{"formula": "SrGeNb2O8", "sg": "C2/m", "xc": "HSE12s", "remark": "without LO-TO splitting", "top optical phonon [cm⁻¹]": 972}
{"formula": "K6O2Te", "sg": "P-31m", "xc": "LDA", "remark": "without LO-TO splitting", "top optical phonon [cm⁻¹]": 333}